Calculated properties

Within r2SCAN+rVV10, the reaction O-BF2* + H2O → O-BF(OH)* + HF (co-reactant's ligand exchange; following O-H* + BF3 → O-BF2* + HF; the grafted B is bonded to one O of the surface) on α-cristobalite SiO<sub>2</sub>(101) with a single-silanol surface concentration of 4.9 × 10¹⁴ cm⁻² (lateral cell size 1.63 nm²) is found to have a calculated thin-slab band gap including surface states before the reaction of 6.76 eV, a calculated energy gap of the thin slab including surface states at the reaction's saddle point of 6.61 eV and a calculated E<sub>LUMO</sub> − E<sub>HOMO</sub> of the thin slab after the step (surface states counted, any volatile product removed) of 6.61 eV.

The reaction O-H* + (O)2Zr(NEtMe)2* → (O)3Zr(NEtMe)* + HNEtMe (later ligand exchange; following O-H* + Zr(NEtMe)4 → O-Zr(NEtMe)3* + HNEtMe and then O-H* + O-Zr(NEtMe)3* → (O)2Zr(NEtMe)2* + HNEtMe; the grafted Zr is bonded to two O and one OH of the surface) on hydroxylated α-Al<sub>2</sub>O<sub>3</sub>(0001) (15.3 bridging OH nm⁻²) (lateral cell size 1.37 nm²) was studied in HSE06-D3(BJ)//r2SCAN+rVV10, where its calculated thin-slab band gap including surface states before the reaction equals 4.10 eV, its highest occupied orbital energy E<sub>HOMO</sub> of the unreacted slab (vacuum level at zero) equals -4.96 eV, its lowest unoccupied eigenvalue of the slab prior to the step (E<sub>vac</sub> = 0) equals -0.86 eV, its calculated energy gap of the thin slab including surface states at the reaction's saddle point equals 4.42 eV, its calculated E<sub>LUMO</sub> − E<sub>HOMO</sub> of the thin slab after the step (surface states counted, any volatile product removed) equals 4.44 eV and its highest occupied orbital energy E<sub>HOMO</sub> of the reacted slab (vacuum level at zero, any gaseous product desorbed) equals -5.30 eV.

The etch step (*Si)3CH + HF(g) → (*Si)3CF + H2(g) (HF replacing H) on hydrogen-terminated 4H-SiC(000-1) with one C-H bond per top-layer C atom (0.98 nm² slab model) was studied in HSE06-D3(BJ)//r2SCAN+rVV10 (remark: on the hexagonally stacked one of this polytype's two terraces), where its calculated band gap of the thin slab before the reaction step, including surface states equals 3.52 eV, its slab valence band maximum (VBM) including surface states, relative to vacuum, before reaction equals -4.48 eV, its vacuum-referenced lowest unoccupied eigenvalue of the slab prior to the step equals -0.96 eV, its calculated E<sub>gap</sub> (thin slab, incl. surface states, TS) equals 1.62 eV, its calculated post-step slab gap (thin slab, incl. surface states, free of gaseous products) equals 3.46 eV and its top of the slab's occupied states relative to vacuum at the end of the step, with any evolved gas removed equals -4.90 eV.

The reaction N-WF3(NH2)2* + NH3 → N-WF2(NH2)3* + HF (co-reactant's ligand exchange; following N-H* + WF6 → N-WF5* + HF and then N-WF5* + NH3 → N-WF4(NH2)* + HF and then N-WF4(NH2)* + NH3 → N-WF3(NH2)2* + HF; the grafted W is bonded to one N of the surface; one surface proton has also moved) on NH<sub>2</sub>/NH-terminated β-Si<sub>3</sub>N<sub>4</sub>(0001) (6.0 and 6.0 nm⁻², respectively) (lateral cell size 1.50 nm²) was studied in HSE06-D3(BJ)//r2SCAN+rVV10, where its calculated thin-slab band gap including surface states before the reaction equals 4.23 eV, its highest occupied orbital energy E<sub>HOMO</sub> of the unreacted slab (vacuum level at zero) equals -6.25 eV, its lowest unoccupied eigenvalue of the slab prior to the step (E<sub>vac</sub> = 0) equals -2.02 eV, its calculated E<sub>LUMO</sub> − E<sub>HOMO</sub> of the thin slab after the step (surface states counted, any volatile product removed) equals 4.33 eV, its highest occupied orbital energy E<sub>HOMO</sub> of the reacted slab (vacuum level at zero, any gaseous product desorbed) equals -6.33 eV and its lowest unoccupied eigenvalue of the final-state slab (E<sub>vac</sub> = 0, any gas-phase product removed) equals -1.99 eV.

The reaction PH3(g) → PH2* + H* (dissociative adsorption) at the two atoms of one dimer (bare As and bare As) on clean AlAs(001)-c(4×4)β surface (the dimer sits at the centre of its block, 1.28 nm² lateral cell) was studied in HSE06-D3(BJ)//r2SCAN+rVV10 (remark: its k-points omit Γ, so the gap may be too wide; other bonds change too), where its calculated HOMO–LUMO gap of the thin slab with adsorbed reaction products (including surface states) equals 1.17 eV.

The etch step (*Ge)GeF3 → *GeF + GeF2(g) (GeF2 leaving; once the site has reacted with 2 HF) on Ge(100)-2×1 with the dangling bond of every dimer atom saturated by one H (1.28 nm² slab model) was studied in HSE06-D3(BJ)//r2SCAN+rVV10 (remark: its k-points omit Γ, so the gap may be too wide), where its calculated band gap of the thin slab before the reaction step, including surface states equals 1.85 eV, its slab valence band maximum (VBM) including surface states, relative to vacuum, before reaction equals -5.68 eV, its vacuum-referenced lowest unoccupied eigenvalue of the slab prior to the step equals -3.82 eV and its calculated E<sub>gap</sub> (thin slab, incl. surface states, TS) equals 1.60 eV.

Within HSE06-D3(BJ)//r2SCAN+rVV10, the etch step H2O2(g) → H2O (near the surface, with no covalent bond to it) + O (on the site's own Si and its neighbour H), with the surface's Si-H parted (the first reaction of H2O2 near the Si-Si back bond of (*Si)(*SiH)2SiH) on Si(110):H (1 H per top Si) (1.25 nm² slab model) (remark: its k-points omit Γ, so the gap may be too wide) is found to have a calculated band gap of the thin slab before the reaction step, including surface states of 2.51 eV, a slab valence band maximum (VBM) including surface states, relative to vacuum, before reaction of -5.54 eV, a vacuum-referenced lowest unoccupied eigenvalue of the slab prior to the step of -3.03 eV, a calculated E<sub>gap</sub> (thin slab, incl. surface states, TS) of 1.69 eV and a calculated HOMO–LUMO gap of the thin slab with the reaction products adsorbed, including surface states of 2.51 eV.

Within HSE06-D3(BJ)//r2SCAN+rVV10, the etch step (*Ge)(*Si)(*SiF)GeF + HF(g) → (*Si)(*SiF)GeF2 + *GeH (HF breaking the Ge-Ge back bond) on Si<sub>0.5</sub>Ge<sub>0.5</sub>(100)-2×1 with one F saturating the dangling bond of each dimer atom (Ge site, starting neighbours F 1.75 Å, Si 2.40 Å, Si 2.47 Å, Ge 2.43 Å, the 2.43 Å bond breaks, 1.22 nm² surface cell) (remark: its k-points omit Γ, so the gap may be too wide; one random arrangement of the alloy) is found to have a calculated band gap of the thin slab before the reaction step, including surface states of 1.83 eV, a slab valence band maximum (VBM) including surface states, relative to vacuum, before reaction of -7.37 eV, a vacuum-referenced lowest unoccupied eigenvalue of the slab prior to the step of -5.54 eV, a calculated E<sub>gap</sub> (thin slab, incl. surface states, TS) of 1.74 eV and a calculated HOMO–LUMO gap of the thin slab with the reaction products adsorbed, including surface states of 1.95 eV.

The etch step (*NH)(*O)Si(OH)2 + H2O(g) + H2O(g) → (*O)Si(OH)3 + *NH2 + H2O(g) (H2O breaking the Si-N back bond, with a second H2O as the proton's relay; once the site has reacted with 1 H2O) on amorphous Si<sub>2</sub>N<sub>2</sub>O terminated with 1.7 NH<sub>2</sub>, 3.4 OH and 3.4 NH groups per nm² (Si site with initial Si-O bond lengths of 1.62, 1.63 and 1.66 Å and Si-N of 1.71 Å, cleavage of the 1.71 Å bond, 1.18 nm² surface cell) was studied in HSE06-D3(BJ)//r2SCAN+rVV10 (remark: its edge-sharing tetrahedra may be unusually reactive; one patch of a glass that a learned potential made; one site of one small amorphous model; the surface is metastable, as it has a lower form), where its calculated post-step slab gap (thin slab, incl. surface states, free of gaseous products) equals 5.08 eV, its top of the slab's occupied states relative to vacuum at the end of the step, with any evolved gas removed equals -6.13 eV and its lowest unoccupied orbital energy ε<sub>LUMO</sub> of the slab relative to E<sub>vac</sub> (post-step, any volatile product removed) equals -1.05 eV.

Within HSE06-D3(BJ)//r2SCAN+rVV10, the etch step CH3F(g) → CH3 (on 1 O) + F (on 2 Zr) (CH3F breaking its C-F bond) on bare monoclinic ZrO2(001) (1.07 nm² cell) (remark: the surface is metastable, as it has a lower form) is found to have a calculated band gap of the thin slab before the reaction step, including surface states of 5.05 eV, a slab valence band maximum (VBM) including surface states, relative to vacuum, before reaction of -8.05 eV, a vacuum-referenced lowest unoccupied eigenvalue of the slab prior to the step of -3.00 eV, a calculated E<sub>gap</sub> (thin slab, incl. surface states, TS) of 3.26 eV and a calculated HOMO–LUMO gap of the thin slab with the reaction products adsorbed, including surface states of 5.05 eV.

The reaction O-H* + O-InMe2* → (O)2InMe* + CH4 (later ligand exchange; following O-H* + InMe3 → O-InMe2* + CH4; the grafted In is bonded to two O of the surface) on hydroxylated m-HfO<sub>2</sub>(001) with 7.6 bridging OH per nm² (lateral cell size 1.06 nm²) was studied in HSE06-D3(BJ)//r2SCAN+rVV10, where its calculated thin-slab band gap including surface states before the reaction equals 4.78 eV, its highest occupied orbital energy E<sub>HOMO</sub> of the unreacted slab (vacuum level at zero) equals -6.63 eV, its lowest unoccupied eigenvalue of the slab prior to the step (E<sub>vac</sub> = 0) equals -1.85 eV, its calculated energy gap of the thin slab including surface states at the reaction's saddle point equals 5.35 eV, its calculated E<sub>LUMO</sub> − E<sub>HOMO</sub> of the thin slab after the step (surface states counted, any volatile product removed) equals 5.79 eV and its highest occupied orbital energy E<sub>HOMO</sub> of the reacted slab (vacuum level at zero, any gaseous product desorbed) equals -7.21 eV.

The reaction NH3(g) + Cl* → NH2* + HCl(g) (exchange with a surface group; the molecule's H atom bonds to the surface group's Cl atom, and the rest of the molecule stays on the surface) at a surface Al atom on otherwise clean AlN(10-10) (a neighbouring N bears H, 1.23 nm² cell) was studied in HSE06-D3(BJ)//r2SCAN+rVV10 (remark: its k-points omit Γ, so the gap may be too wide), where its calculated thin-slab band gap including surface states before the reaction equals 4.08 eV, its highest occupied orbital energy E<sub>HOMO</sub> of the unreacted slab (vacuum level at zero) equals -6.60 eV, its lowest unoccupied eigenvalue of the slab prior to the step (E<sub>vac</sub> = 0) equals -2.52 eV, its calculated energy gap of the thin slab including surface states at the reaction's saddle point equals 3.75 eV, its calculated E<sub>LUMO</sub> − E<sub>HOMO</sub> of the thin slab after the step (surface states counted, any volatile product removed) equals 3.49 eV and its highest occupied orbital energy E<sub>HOMO</sub> of the reacted slab (vacuum level at zero, any gaseous product desorbed) equals -5.68 eV.